First-principles data

At the r2SCAN+rVV10 level, AlMe2Cl adsorbed on bare Ge(100), with buckled dimers (p(2×2)) (coverage 0.78 per nm², intact) (remark: at best metastable, as a reacted form is lower in r2SCAN+rVV10) shows a net Bader charge on the adsorbate of 0.06 e and a vacuum level shift on adsorption of 0.09 eV.